Calculated properties

A two-dimensional crystal of MgFeClBr3 was studied in DFT-PBEsol, where its average DOS within approximately ±0.2 eV of the Fermi level equals 0.664 states/eV per atom, its spin polarization near the Fermi level equals -100 % and its largest single-site spin moment (m_max) equals 3.455 Bohr magnetons.

Within DFT-PBE, ordered W0.8Mo0.2N [P-6m2] (-1% biaxial strain parallel to (0001)) is found to have an average DOS within approximately ±0.2 eV of the Fermi level of 0.504 states/eV per atom and a mean in-plane normal stress in the tension-positive convention of -6.857 GPa.

Within r²SCAN+D3(BJ), SnSeS [P1] is found to have a hole conductivity effective mass (directional harmonic mean) of 0.658 m₀.

TiWO5 [Amm2] (-1.2% biaxial strain parallel to (010)) was studied in DFT-PBE, where its calculated band gap equals 0.00 eV.

Within SCAN, CsLiMoS4 [F-43m] is found to have a calculated min. direct gap of 1.961 eV.

Within WC, a two-dimensional crystal of PbSnNF (biaxial in-plane strain ε = -2.4%) (remark: doubtful: it relaxed to a cell whose proportions differ from the given one's by over 8%) is found to have an average DOS within approximately ±0.2 eV of the Fermi level of 0.479 states/eV per atom, a strain energy of 6.970 meV per atom and an average in-plane stress (tensile positive) of -1.329 N/m.

Ag9InSnBi [Amm2] (ε_[100] = +1.5%, uniaxial) was studied in DFT-PBEsol, where its calculated band gap equals 0.00 eV.

Within DFT (LDA), AgPd6AuSn4 [P-3m1] (remark: doubtful) is found to have an average DOS within approximately ±0.4 eV of the Fermi level of 0.382 states/eV per atom.